Calculated properties

A surface W atom (bonded to 2 O and 10 W, and to Cl of the adsorbate; 1.1 Å below the adsorbate-free surface's top heavy atom) beside reacted MoO2Cl2 (split into ClMoO2 (on W) and Cl (on W)) on W(110)-(2×1) with 0.5 ML of O in threefold hollow sites (surface coverage 0.88 nm⁻²) was studied in r²SCAN ΔSCF on r²SCAN+rVV10 geometries (remark: its lab check passed, but had no case like this; other products may be lower), where its W 4f7/2 BE (vs. E_F, one-point calibration to experiment) equals 31.94 eV, its W 4f7/2 CLS relative to the substrate component equals 0.55 eV, its initial-state contribution to the W 4f7/2 core-level shift relative to the substrate peak equals 0.63 eV and its W 4f7/2 final-state shift vs. the substrate line equals -0.08 eV.